First-principles data

- strontium disulfide (SrS2) [I4/mcm, No. 140], arsenic incorporated on the sulfur sublattice (As_{S}), in the growth regime where the defect forms most readily: r²SCAN with HSE06 band edges ΔEf(q = +1) with the Fermi energy at the VBM 2.33 eV, ΔEf(q = 0) with the Fermi energy at the VBM 2.35 eV, ΔEf(q = -1) with the Fermi energy at the VBM 3.15 eV
- Mg9Si5 [P63/m], (10-10) surface, ending in half a plane of Si over 3 Mg: r2SCAN average surface stress (fxx + fyy)/2 (positive in tension) 0.5 N/m
- ZnAl10O16 [R3m, No. 160], indium incorporated on the zinc sublattice (In_{Zn}): r²SCAN with HSE06 band edges charge-state transition level (+1/0) referenced to the VBM 5.58 eV, donor ionization energy (+1/0) 0.82 eV, acceptor ionization energy (0/-1) 6.10 eV, charge-state transition level (0/-1) under the CBM 0.30 eV
- Ga0.5In0.5TaO4 [P2/c], random alloy: HSE06 theoretical band gap Eg 5.24 eV
- Ti2GeSi [P21/m], dilute Ga solute: r2SCAN (remark: it replaces Ge) E_sol at the solubility limit 0.16 eV, volume change 0.4 Å³ per solute atom
- AgRuO3 [R-3, No. 148], (01-12)-oriented surface, outermost layer O, subsurface O: r2SCAN theoretical electronic band gap of the surface 0.39 eV
- B2 YMg [Pm-3m], (110) surface, ending in YMg over YMg: r2SCAN surface formation energy 1.05 J/m2
- CuGa3As2Se2 [P-4m2, No. 115], manganese incorporated on the copper sublattice (Mn_{Cu}): r²SCAN with HSE06 band edges (remark: further charges may be stable) unpaired-spin count for q = +1 5